Simulation summary

[r2SCAN] amorphous InGaZnO4 (cooled at 270 K/ps), O atom (bonded to 1 In and 2 Ga; 2.92 Å from the defect) at an O vacancy holding one H (charge +1; as H on metal; the missing O was bonded to 2 In and 1 Ga; nearest metals Ga at 1.9 Å, In at 2.3 Å, In at 2.6 Å, Zn at 2.8 Å and In at 3.1 Å) (remark: such values missed their lab check; a learned potential made the glass): quadrupole coupling C_Q of ¹⁷O = 4.55 MHz, field-gradient asymmetry η = 0.59